Computed values

formula; space group; method; atomic volume [A^3/atom]
Mn2VO4; I41/amd; r2SCAN+U; 11.3